DFT results

rhombohedral Zn3BeSi2O8 (No. 146) by r2SCAN, quasi-harmonic to first order → mean linear thermal expansion at 300 K by r2SCAN 1.9 10⁻⁶/K, mean linear thermal expansion from 300 to 1000 K by r2SCAN 3.6 10⁻⁶/K, mean Grüneisen parameter at 300 K by r2SCAN 0.34, thermal pressure coefficient at 300 K by r2SCAN 0.83 MPa/K, thermal expansion along a at 300 K by r2SCAN 1.1 10⁻⁶/K, thermal expansion along b at 300 K by r2SCAN 1.1 10⁻⁶/K